Computed values

MnZn₂N₃ [Cmc2₁] by r2SCAN meta-GGA (remark: not the ground state) → largest local magnetic moment (spin contribution) 1.768 μB
ScMnPd6 [P4/mmm], Ti substituting for Mn, 1 in 4 by SOGGA (remark: doubtful: it includes the strain energy of another functional's geometry) → ΔE_sub -2.17 eV
double perovskite Sr₂ScNbO₆(010) surface [P2₁/c], 11.4 Å thick layer by r2SCAN meta-GGA → surface formation energy 1.32 J m-2
TiZrTaSe₆ [R3], 2D slab, thickness 1 layer by r2SCAN+D3(BJ) → electron work function 5.14 eV
Ca₃Ni₈In [R3m] by PBEsol+DMFT → largest lasting magnetic moment of any d shell in the paramagnetic regime 0.129 μB, highest instantaneous on-site magnetic moment of the d electrons 0.982 μB
Sc₄SbTe₃ [I4/mmm], neutral Te-site vacancy (VTe) (site 1 of 2), 32-site supercell by DFT-LDA → density of electronic states g(E) within roughly 0.4 eV on either side of the Fermi level 0.702 states/eV per atom
Y₄N₂S₂Se [C2/m], neutral N-site vacancy (VN), 27-site supercell by SG4 → calculated max. energy gap near EF 1.196 eV, calculated E_gap (HOMO-LUMO) 0.000 eV
SbGaTe3 [P-1], neutral Ga-on-Te antisite (site 3 of 3), 30-atom cell, from the pure elements by rVV10 → defect formation enthalpy ΔHf 0.45 eV